| compound | space group | system | theory | remark | result |
|---|---|---|---|---|---|
| cleavage of the NbBr–Br bond in gas-phase NbBr2 | - | - | r2SCAN-D4//ωB97X-D3(BJ) | not checked against measurements | bond dissociation energy at 0 K 4.34 eV |
| gas-phase dissociative electron attachment e⁻ + Mo(iPrCp)H → MoH + iPrCp⁻ | - | - | B2GP-PLYP-D3(BJ)//ωB97X-D3(BJ) | not checked against measurements; a ground state's spin is unsure | thermochemical threshold energy at 0 K 1.61 eV |
| bare amorphous HfO2 | - | reaction Hf(CH3COO)2* + CH3COOH(g) → Hf(CH3COO)3* + H* (on O) at a top Hf atom (originally bonded to 5 O), 1.19 nm² cell | rev-vdW-DF2//r2SCAN+rVV10 | not checked against measurements; a state may be metastable; one patch of a glass that a learned potential made | reaction energy of the ligand's uptake -0.88 eV |
| O vacancy holding one H in amorphous In-Ga oxide (In:Ga = 1:2) | - | charge -1, with H bonded to Ga at 1.53 Å, and 2.24 Å from the nearest O | r²SCAN | a learned potential made the glass; this method's wavenumbers just missed their lab check | highest harmonic wavenumber of H 2046 cm-1; Bader charge of H -0.41 e |
| second intermediate in the aqueous cleavage of the Si-O bond of SiH2(OSiH3)-OSiH3 (a cluster model of hydrogen silsesquioxane) by HF with H3O⁺ | - | 3 further explicit waters, etchant at 1 mol/L, its parts already together, associative path; at this point: adduct | B3LYP-D4/C-PCM | - | Si-O distance (bond to the leaving group) 1.660 Å; Si-F distance (new bond) 1.659 Å; angle between the new bond and the bond to the leaving group 100 degrees |
| In-Ga-Zn oxide (amorphous, 3:1:2 metal atomic ratio) | - | In atom (neighbours O at 2.10, 2.12, 2.17 and 2.33 Å; H at 1.85 Å; nearest metal In at 3.04 Å; 1.85 Å from the defect) at an O vacancy holding one H (charge +1; as H on metal; the missing O was bonded to 1 In and 3 Zn; nearest metals Zn at 2.0 Å, In at 2.1 Å, Zn at 2.4 Å, Zn at 2.5 Å and Zn at 3.4 Å) | r²SCAN | such values missed their lab check, which had only other elements; a learned potential made the glass | quadrupole coupling C_Q of ¹¹⁵In 189 MHz; field-gradient asymmetry η 0.45 |
| the gas-phase dissociation CHClBr2 → CClBr2 + H | - | - | ωB97M-V//ωB97X-D3(BJ) | not checked against measurements | bond dissociation energy at 0 K 3.97 eV |
| gaseous V(NEtMe) | - | name: (ethylmethylamido)vanadium | ωB97M-V without VV10//ωB97X-D3(BJ) | not checked against measurements | mean static electronic polarizability 19.9 Å³ |
| Mo(110) with one threefold-site O atom per two top-layer Mo atoms (2×1 periodicity) | - | intact adsorbed EtI, coverage 0.89 per nm² | r2SCAN on r2SCAN+rVV10 geometries | - | work function with the adsorbate 4.09 eV |
| BN | F-43m, #216 | intrinsic Frank partial, Burgers vector 1/3⟨111⟩, line along ⟨110⟩, fault plane (111), lowest core structure found, dipole array with cores 12 Å apart | HSE06 on r2SCAN geometries | not checked against measurements; the cell has little or no gap, so it may not be converged; a split core, whose energy depends on the cell | line energy (core, elastic and stacking fault parts, mean of the B and N cores) 3.730 eV/Å |
| parallel bilayer of HfS2 on ZrS2 midway between AbC AbC and AbC BcA stacking | - | sites lettered from the bottom, anions in capitals, strained to a common lattice | optB86b-vdW | not checked against measurements | electrostatic potential step (vacuum above minus below) 27.8 mV |
| zincblende BP | F-43m, #216 | Cr interstitial defect, neutral, 1e20 defects/cm³ | r2SCAN + T-matrix and Boltzmann transport | this method missed its lab check | lattice thermal conductivity at 300 K (free paths limited by boundaries to 20 nm) 23.2 W/(m K); lattice thermal conductivity at 300 K (free paths limited by boundaries to 100 nm) 47.7 W/(m K); lattice thermal conductivity at 300 K (free paths limited by boundaries to 1000 nm) 90.5 W/(m K) |
| HfF4(100) carrying one additional HfF4 formula unit | - | reaction Hf* + 4 F* + 2 Sn(acac)2(g) → HfF2(acac)2(g) + 2 SnF(acac)(g) at the added Hf atom (originally bonded to 6 F), 1.52 nm² cell | ωB97M-V//r2SCAN+rVV10 | r2SCAN+rVV10 missed its lab check on which materials etch | overall reaction energy per atom removed 1.11 eV |
| inward H diffusion at Nb(110) | - | 1.6 H atoms/nm², from its most stable site on the surface to that up to 2.15 Å deep | BEEF-vdW on rescaled rev-vdW-DF2 geometries | - | overall barrier (without zero-point energy) 0.94 eV |
| the gas-phase reaction NbOCl3 → NbCl3 + O | - | - | a collision-limit estimate on PBE0-D3(BJ) with Lindemann falloff | not checked against measurements | log10 of an upper bound on the rate constant in s⁻¹ (300 °C, in 100 Pa of N2) -46.7 |
| In-Ga-Zn oxide (amorphous, 2:2:1 metal atomic ratio) | - | Ga atom (bonded to 5 O; 3.76 Å from the defect) at interstitial H (charge +1; as a hydroxyl; nearest metals Ga at 2.3 Å, Ga at 2.5 Å, Ga at 2.5 Å, In at 2.6 Å and Zn at 3.0 Å) | r²SCAN | such values missed their lab check; a learned potential made the glass | quadrupole coupling C_Q of ⁷¹Ga -13.6 MHz; field-gradient asymmetry η 0.78 |